{"compound": "Sr+Zr co-substituted rocksalt GaN (cation-site fractions: 4.17% Sr, 4.17% Zr)", "system": "stress-free, one quasi-random Ga44Sr2Zr2N48 cell", "method": "LDA", "remark": "not checked against measurements", "a-axis lattice parameter [Å]": 4.254}
{"compound": "amorphous InGaZnO4 with 6.9 OH per nm²", "system": "band of the Al-O stretch of OH bonded to Al and In (mixed with the Al-O stretch of OH bonded to Al and Zn; one mode per cell) at the reacting site after the step O-AlCl2* + H2O → O-AlCl(OH)* + HCl (earlier: AlCl3 monomer binds at O-H and loses Cl as HCl), 1.2 nm² cell", "method": "r2SCAN+rVV10", "remark": "one small patch, and a learned potential made the glass; the product may have lower forms", "mean bond length ⟨r⟩ of the stretching bonds [Å]": 1.799}
{"compound": "indium zinc oxide (amorphous, 5 In per 1 Zn)", "system": "In atom (with a share of the trapped electrons; neighbours O at 2.11, 2.11, 2.14 and 2.18 Å; nearest metal Zn at 2.91 Å; 4.38 Å from the defect) at interstitial H (charge -1; as a hydroxyl; nearest metals Zn at 2.5 Å, Zn at 2.7 Å, In at 2.8 Å, In at 2.8 Å and In at 2.9 Å)", "method": "LAK on r2SCAN geometries", "remark": "such values missed their lab check, which had only other elements; a learned potential made the glass; it may ionize in a larger cell; metals trap two of the electrons, and in HSE06 such forms are almost never as stable as charge +1", "quadrupole coupling constant C_Q of ¹¹⁵In [MHz]": 109, "asymmetry parameter η of the electric field gradient tensor": 0.19}
{"compound": "AlRh", "space_group": "Pm-3m", "system": "sodium diffusion via vacancies, on Rh's site, paired with a vacancy of Rh", "method": "optB86b-vdW on r2SCAN geometries", "remark": "not checked against measurements", "solute–vacancy binding energy (positive = attractive) [eV]": 0.13}
{"compound": "Pd_3 on θ-TaN(0001) terminated by 1 ML NH at the next N sites", "system": "lowest form found, unreacted with the surface", "method": "r2SCAN+rVV10", "remark": "this method missed its lab check; the program warned about an electronic state; the slab's magnetism may be an artefact; this method wrongly makes the bulk metal magnetic; an idealized termination", "E/atom above the bulk metal [eV]": 2.38}
{"compound": "Si dangling bond (backed by one Ge, one O and one Si) with added O near the interface of HfO2/SiO2 on Si0.5Ge0.5(001) strained to Si", "system": "0.6 Å into the Si0.5Ge0.5 from interface 1, the upper (001) face of Si0.5Ge0.5 against SiO2", "method": "HISS", "remark": "one site in one model; the site was built around H, so may be tight; a lower structure may be missing; the passivant also bonds to other atoms; not checked against measurements", "passivation energy referenced to molecular O2 (negative = exothermic, E_F at mid-gap of Si0.5Ge0.5) [eV]": -5.20, "passivation reaction energy (negative if exothermic) from H2O, releasing H2 (Fermi level at mid-gap of Si0.5Ge0.5) [eV]": -2.44}
{"compound": "cleavage of the Si–Br bond in the Si(SiH3)3–Br cluster model of halogen-etched silicon by OH⁻ in aqueous solution", "system": "no further explicit waters, etchant at 1 mol/L, direct path with no adduct", "method": "DLPNO-CCSD(T)/CBS//B3LYP-D4 plus ωB97M-V/SMD solvation", "remark": "this method missed its lab check; no saddle was found, so a constrained structure stands in for it; with so few waters the separated reactants lie too high, so the etchant seems too reactive", "ΔG(separated reactants → TS, 25 °C) for concerted Si–O formation and Si–Br cleavage [kJ/mol]": 20.9}
{"compound": "amorphous phase of Si4O5N2", "system": "reaction Si-N + HBr → Si-Br + H-N of one molecule with one Si-N bond, at one 1.62 Å bond picked for a low transition state, with the attacked Si bonded to 4 N, and the leaving N to 2 Si at an angle of 142° to the bond, with the molecule beside it, before it reacts", "method": "r2SCAN+rVV10", "remark": "a learned potential made the glass", "Si···N separation of the attacked centre and the leaving atom [Å]": 1.62, "distance between the attacked Si and the Br of the molecule [Å]": 4.52, "distance d(Br–H) between the molecule's Br and the H being transferred [Å]": 1.43, "distance between the leaving-group nitrogen and the transferring hydrogen [Å]": 4.41}
{"compound": "interstitial H in the Cu(100) subsurface", "system": "the most weakly bound atom of an adsorbed layer of 10.2 H atoms/nm² (6 per cell), with the others left on the surface, most stable site up to 2.15 Å deep", "method": "BEEF-vdW on rescaled rev-vdW-DF2 geometries", "remark": "the same calculation in rev-vdW-DF2 missed its lab check on pure metals; a host atom moved far off its site; metastable, as a structure with another adatom moved lies lower; reference state: metastable, as a structure with another adatom moved lies lower", "E − E(H on surface) [eV]": 0.20}
{"compound": "wurtzite GaN with 16.7% Be and 16.7% Ti on the cation sublattice", "system": "stress-free, one quasi-random Ga32Be8Ti8N48 cell, uniform polarization reversal through the layered hexagonal structure", "method": "HSE06 on r2SCAN+rVV10 geometries", "remark": "not checked against measurements", "barrier height for polarization switching [meV per formula unit]": 313.4}
{"compound": "amorphous phase of LaAlO3", "system": "reaction Al-O + HF → Al-F + H-O of one molecule with one Al-O bond, at one 1.77 Å bond picked as typical, with the attacked Al bonded to 4 O, and the leaving O to 1 Al and 3 La at angles of 98°, 101° and 139° to the bond", "method": "PBE0-D3(BJ) on r2SCAN+rVV10 geometries", "remark": "a learned potential made the glass; the molecule falls apart with no barrier; the attacked bond doesn't fully break", "calculated supercell band gap at Γ in the product state [eV]": 6.02}
{"compound": "initially bare 4H-SiC(11-20), after adsorbing 29.8 F per nm²", "system": "removal of one surface atom as SiF3(g), 1.07 nm² cell", "method": "rev-vdW-DF2//r2SCAN+rVV10", "remark": "not checked against measurements; a rebuilt layer, which a real surface needn't reach; an upper bound", "lowest removal energy found among the sites, with any ligands supplied by the surface [eV]": 0.92}
{"compound": "α-cristobalite SiO2(101) slab bearing 4.9 single silanols (≡Si-OH) per square nanometer of surface", "system": "band of the C-C stretch of CH bonded to two C and Ru (mixed with the bend of CH bonded to two C and Ru; the lower in wavenumber of 2 such; 2 modes per cell) at the reacting site before the step O-Ru(EtCp)* + N2H4 → O-Ru(NHNH2)* + EtCpH (earlier: Ru(EtCp)(dmpd) binds at O-H and loses dmpd as Hdmpd; dmpd = 2,4-dimethylpentadienyl), 1.6 nm² cell", "method": "PBEsol", "remark": "not checked against measurements; another conformer than in r2SCAN+rVV10", "IR band intensity per simulation cell (electric field along the surface normal) [km/mol]": 0.6}
{"compound": "beta-Ga2O3", "space_group": "C2/m", "system": "Al on Ga's site next to Fe on Ga's site, charge +1, spin 2, on the Ga site with 6 O at a mean 2.00 Å and the Ga site with 6 O at a mean 2.00 Å, about C1 symmetry, nucleus: Ga with 4 O at 1.82 to 1.90 Å, 3.29 Å from the atom with the most spin", "method": "DD-PBE0 on HSE06 geometries", "remark": "the ground state is unsure; the isotropic part lacks core polarization", "⁶⁹Ga isotropic hyperfine coupling [MHz]": 7.84, "axial hyperfine coupling constant b of ⁶⁹Ga (with A∥ = a + 2b) [MHz]": 0.82}
{"compound": "monoclinic HfO2", "system": "pair made of a substitutional sulfur impurity at the oxygen site and a substitutional strontium impurity at the hafnium site (S_O–Sr_Hf), charge -1, spin 1/2, on the O site with 3 Hf at a mean 2.08 Å, about C1 symmetry, nucleus: Sr with 6 O at 2.27 to 2.47 Å and 1 S at 2.92 Å, part of the defect, 2.92 Å from the atom with the most spin", "method": "HSE06", "remark": "this charge is never the stable one; the isotropic part lacks core polarization", "isotropic hyperfine interaction constant A_iso for ⁸⁷Sr [MHz]": -5.07, "axial part (A∥ − A_iso)/2 of the ⁸⁷Sr hyperfine interaction [MHz]": -2.17}
{"compound": "HfSiO4", "space_group": "I41/amd", "system": "pair made of a substitutional aluminum impurity at the silicon site and a substitutional titanium impurity at the hafnium site (Al_Si–Ti_Hf), charge 0, spin 1/2, about Cs symmetry, nucleus: Si with 4 O at 1.61 to 1.64 Å, 3.88 Å from the atom with the most spin", "method": "HSE06", "remark": "the isotropic part lacks core polarization", "Si-29 contact hyperfine constant [MHz]": 1.25, "²⁹Si anisotropic HFCC A_aniso (A∥ = A_iso + 2A_aniso) [MHz]": -0.22}